crystal; space group; case; functional; remark; calculated bandgap energy [eV]; experiment
ordered W0.5Mo0.5Se0.25Te1.75; Pm, #6; -1.5% axial strain in the [010] direction; HSE06@PBE; -; 1.2; -
SiZr3O8; Pmmm, #47; -; PBE0; -; 3.6; -
WNbS4; -; 2D form, in the unit cell of NbWSe4; PBE+rVV10L; -; 0.0; -
wurtzite GaAs; -; (0001) in-plane biaxial strain of -0.75%; GW (G₀W₀@PBE); -; 1.2; unstrained GaAs (cubic, F-43m): band gap 1.42 eV (direct)
cubic ZnS; -; -; DFT (LDA); -; 2.4; band gap 3.67 eV (sphalerite)
Tl4Pt; Im-3m, #229; 2 GPa; DFT (PBEsol); -; 0.0; -
ZrTiN2I2; Pmm2; -2.4% uniaxial strain along [100], other dimensions held; optB88-vdW; -; 0.3; -
NbTaN; P4/nmm, #129; +1.6% [110] uniaxial strain, lateral dimensions fixed; DFT (PBEsol); -; 0.0; -
As3Se2S; P-3m1, #164; 10 GPa; DFT (LDA); -; 0.0; -
HfNiO3; R-3, #148; alternating spin-up and spin-down (10-10) planes; DFT (PBE); doubtful; 1.4; -
ZrMgLi2O4; I-4m2, #119; +0.8% axial strain in the [001] direction; PBE0; -; 5.5; -
InGa3Te4; P3m1; -; PBE0; -; 1.5; -
Ca2PI; R-3m, #166; +2.4% [11-20] uniaxial strain, lateral dimensions fixed; HSE06@PBE; -; 2.6; -
ordered RuPdGe0.5Si1.5; Pm, #6; -; DFT (PBE); -; 0.0; -
BiLiO3; R-3c, #167; in the unit cell of LiNbO3; HSE06@PBE; -; 2.3; unstrained BiLiO3 (Pccn): band gap 1.63 eV
TiO2; Fd-3m, #227; -; PBE0; -; 5.7; TiO2 (anatase, I41/amd): band gap 3.25 eV